{"compound": "TiSn2TaS8", "space_group": "P2/m", "system": "two-dimensional (2D) nanosheet, 3 layers", "method": "rVV10", "remark": "doubtful: the cells may differ in a second way, such as a distortion that only some of them made, so their differences needn't come from the stated change", "energy of cleavage [J/m^2]": 0.4}
{"compound": "(001) MnNi2 surface", "space_group": "I4_1/amd", "system": "10.8 Å film", "method": "PBEsol+DMFT", "maximum dynamically screened moment of a d shell in the paramagnetic state [μB]": 3.840, "largest equal-time local magnetic moment of any d shell [μB]": 3.937}